First-principles data

r²SCAN+rVV10 gives La2CaN (R3m, no. 160) an unscreened plasma frequency of 1.44 eV, a √⟨v_F²⟩ of 2.94 ×10⁵ m/s, a ρ0λ product of 73.0 ×10⁻¹⁶ Ω m², a lowest plasma frequency ωp of 1.33 eV, a maximum plasma frequency of 1.66 eV and a ρ × λ (best axis) of 59.1 ×10⁻¹⁶ Ω m².

r²SCAN+rVV10 gives NbV3Se2S6 (Pmm2) an unscreened plasma frequency of 0.45 eV, a √⟨v_F²⟩ of 1.18 ×10⁵ m/s, a ρ0λ product of 327 ×10⁻¹⁶ Ω m², a lowest plasma frequency ωp of 0.44 eV, a maximum plasma frequency of 0.45 eV and a ρ × λ (best axis) of 289 ×10⁻¹⁶ Ω m².

r2SCAN predicts that PdNi5SbTe2 (I4mm, no. 107) has an unscreened plasma frequency of 4.11 eV, a √⟨v_F²⟩ of 4.68 ×10⁵ m/s, a ρ0λ product of 13.8 ×10⁻¹⁶ Ω m², a lowest plasma frequency ωp of 1.56 eV, a maximum plasma frequency of 4.91 eV and a ρ × λ (best axis) of 9.70 ×10⁻¹⁶ Ω m².

r2SCAN predicts that In8CaLi4 (I4/mmm, no. 139) has an unscreened plasma frequency of 4.89 eV, a √⟨v_F²⟩ of 7.12 ×10⁵ m/s, a ρ0λ product of 16.7 ×10⁻¹⁶ Ω m², a lowest plasma frequency ωp of 4.23 eV, a maximum plasma frequency of 5.99 eV and a ρ × λ (best axis) of 12.7 ×10⁻¹⁶ Ω m².